Computed values

r²SCAN predicts that C3Si8Sn (Cm, monoclinic) (remark: doubtful: it includes the strain energy of another functional's geometry) has a ΔH_mix relative to SnSi2 (Cm) and CSi2 (Cm) of -46.41 meV atom⁻¹.